detailed balance with unit sticking on r²SCAN+rVV10//rev-vdW-DF2 predicts that the surface species AlH2(Me-amd) on aluminum/ruthenium-terminated RuAl(110) (Me-amd: N,N'-dimethylacetamidinate) (remark: the same calculation in rev-vdW-DF2 missed its lab check on binding energies; the slab's lower magnetic state isn't used) has a log10 of the desorption rate constant in s⁻¹ at 200 °C of -29.2, a log10 of the desorption rate constant in s⁻¹ at 300 °C of -21.1 and a log10 of the desorption rate constant in s⁻¹ at 400 °C of -15.5.